Computed values

Task: estimate the DD-PBE0 on HSE06 geometries result for C on O's site next to Ti on Hf's site in HfO2 [Pca21] (charge -1, spin 1/2, on the O site with 3 Hf at a mean 2.10 Å, about C1 symmetry, nucleus: Hf with 6 O at 2.03 to 2.29 Å and 1 C at 2.25 Å, 2.25 Å from the atom with the most spin) (remark: this charge is never the stable one; the electron may be partly the host's own).
Answer: net spin on the atom (in its Voronoi cell) 0.009 electrons